Computed values

[r²SCAN] Pt4GeSi [P4/mmm]: interband ε2 (3 eV) = 11, interband ε2 (5 eV) = 8.1
[HSE] Ba4Zn2Si21 [Ama2]: theoretical band gap = 0.00 eV
[r2SCAN+rVV10] Cs3Sr2NpSe6 [C2/m]: electron density of states mass = 4.9 m_e, effective density of conduction states at 300 K = 2.8e+20 per cm³, distance to the next conduction band of its spin = 0.01 eV, hole mass = 5.8 m_e, hole density of states mass = 7.7 m_e, effective density of valence states at 300 K = 5.4e+20 per cm³
[r²SCAN] La3AuIn3Ge2 [P-62m]: shear modulus = 28.8 GPa, Young's modulus = 75.7 GPa, Poisson ratio = 0.31, density = 7.98 g/cm³, hydrostatic bulk modulus = 67.7 GPa, universal anisotropy index = 1.4